DFT results

Within r2SCAN+rVV10, K6TaAs4 (P63mc) is found to have an EFG tensor eigenvalue Vzz for Ta of 2.22 ×10²¹ V/m², an EFG asymmetry parameter η at the Ta site of 0.00, an absolute value of eQV_zz/h at the tantalum nucleus of 171 MHz and a highest NQR transition frequency for Ta of 36.5 MHz.

Within r2SCAN, orthorhombic CaLuNi2Al4 (No. 38) is found to have a minimum nickel–aluminum bond distance d_min of 2.43 angstrom, a minimum calcium–nickel bond distance d_min of 2.75 angstrom and a minimum lutetium–nickel bond distance d_min of 2.76 angstrom.

Within r2SCAN+U, Li4FeP6O18 (P1) is found to have an average atomic basin volume of lithium from Bader analysis of 3.5 Å^3, an average atomic basin volume of iron from Bader analysis of 11.5 Å^3, an average atomic basin volume of phosphorus from Bader analysis of 2.9 Å^3 and an average atomic basin volume of oxygen from Bader analysis of 16.7 Å^3.

Within r2SCAN+rVV10, orthorhombic CuVO4 (No. 74) is found to have a dE_g/dP of 1.7 meV/GPa, a theoretical slope of Eg versus the natural logarithm of volume of -0.13 eV and a B of 75.0 GPa.

Within r2SCAN+rVV10, tetragonal Al2Te5 (No. 87) is found to have an average atomic basin volume of aluminum from Bader analysis of 8.3 Å^3 and an average atomic basin volume of tellurium from Bader analysis of 41.2 Å^3.

tetragonal Ta4Rh5Sb5 (No. 82) was studied in HSE06, where its theoretical minimum direct band gap equals 1.99 eV, its theoretical band-gap energy (incl. SOC) equals 1.51 eV and its theoretical min. direct gap (incl. SOC) equals 1.85 eV.

triclinic ordered Sr0.5Ca3.5Mn3AlO10 (No. 1) was studied in r2SCAN+U, where its volume per atom equals 12.1 Å3/atom.

Within r2SCAN, hexagonal La2Mg6Ag3 (No. 189) is found to have a plasma energy ħω_p of 3.56 eV, a Fermi velocity vF (rms) of 3.88 ×10⁵ m/s, a resistivity–mean free path product (ρλ) of 16.7 ×10⁻¹⁶ Ω m², a minimum unscreened plasma frequency of 2.96 eV, a ħω_p (max) of 4.52 eV and a ρλ along the most favorable axis of 10.7 ×10⁻¹⁶ Ω m².

Within r2SCAN, tetragonal CaPtGaAl2 (No. 107) is found to have a 3p orbital population per Al atom (occupied states) of 2.2 and a normalized first moment of the occupied Al 3p projected density of states about EF of -3.62 eV.

Within r2SCAN, Ti5NbRu4 (P4/mmm) is found to have a plasma energy ħω_p of 4.08 eV, a Fermi velocity vF (rms) of 4.36 ×10⁵ m/s, a resistivity–mean free path product (ρλ) of 14.0 ×10⁻¹⁶ Ω m², a minimum unscreened plasma frequency of 3.06 eV, a ħω_p (max) of 4.50 eV and a ρλ along the most favorable axis of 11.4 ×10⁻¹⁶ Ω m².

Within r2SCAN+rVV10, monoclinic PbNp2Br8 (No. 12) is found to have an energy above the hull (EAH) of 43 meV/atom, a cohesive energy (E_coh) of 3.92 eV atom⁻¹, a mass per unit volume of 6.24 g/cm^3 and a formation energy per atom including spin-orbit coupling of -1.593 eV atom⁻¹.

Within r2SCAN, monoclinic Y2Rh2Zn3 (No. 12) is found to have a DOS(EF) of 0.46 per eV per atom.

hexagonal Tm3Co11B4 (No. 191) was studied in r2SCAN (remark: 4f moments left out), where its logarithmic derivative of the magnetic moment with respect to volume equals 1.32 and its B equals 186 GPa.

Within r2SCAN, cubic V3Te (No. 223) is found to have a plasma energy ħω_p of 3.80 eV, a Fermi velocity vF (rms) of 3.63 ×10⁵ m/s and a resistivity–mean free path product (ρλ) of 12.6 ×10⁻¹⁶ Ω m².

NaCoRuCl6 (C2) was studied in r2SCAN+U, where its 3d orbital population per Co atom (occupied states) equals 7.2, its Co 3d-band center vs. VBM (occupied states) equals -4.07 eV, its 4d orbital population per Ru atom (occupied states) equals 6.6, its Ru 4d-band center vs. VBM (occupied states) equals -2.27 eV, its 3p orbital population per Cl atom (occupied states) equals 5.5 and its Cl 3p-band center vs. VBM (occupied states) equals -3.41 eV.

Within r2SCAN+rVV10, hexagonal CsGeP (No. 186) is found to have an E_form of -0.34 eV atom⁻¹.